Computed values

Compound	System	Method	Remark	Result
gaseous Si(GeH3)F3	name: trifluoro(germyl)silane	B2GP-PLYP-D3(BJ)//ωB97X-D3(BJ)	-	IE_v 11.61 eV
the gas-phase dissociative electron attachment e⁻ + TiCpBr2 → TiCpBr⁻ + Br	-	PBE0-D3(BJ)//ωB97X-D3(BJ)	not checked against measurements; a ground state's spin is unsure	thermochemical threshold at 0 K 3.05 eV
CCO* dissociation to C2* + O* at the (111) surface of iridium	-	harmonic transition-state theory on rev-vdW-DF2	this method missed its lab check on barriers	decadic logarithm of the forward rate coefficient in s⁻¹ at 200 °C -20.6; decadic logarithm of the forward rate coefficient in s⁻¹ at 300 °C -14.9; decadic logarithm of the forward rate coefficient in s⁻¹ at 400 °C -10.9; base-10 logarithm of the per-site reverse rate constant in s⁻¹ at 300 °C and unit coverages -1.9
bare (0001) face of ruthenium	reaction HfI4 → HfI3* + I* at a full inhibitor layer of trimethoxy(propyl)silane (bound by Si(nPr)(OMe)3 → SiC6H15O3* + ½ H2; 1.9 per nm²), 1.57 nm² periodic slab, gas held at 10 Pa	transition-state theory on optB88-vdW//r²SCAN+rVV10	not checked against measurements; from a constrained structure, not a true saddle; the inhibitors move aside, over an unknown barrier; the top may be a constrained point on the way into the layer; with estimated vibrations	log10 k$_{fwd}$ (k$_{fwd}$ in s⁻¹, adsorbed reactant) at 250 °C 11.0; log10 of the reaction probability at 250 °C -0.2